First-principles data

formula; space group; case; theory; remark; net spin moment of the cell [μB]; largest spin moment on one atom [μB]
MnO₆RaTe; P312; neutral O monovacancy, 27-atom host supercell; PBEsol; doubtful: the cell isn't fully relaxed; 9; 2.449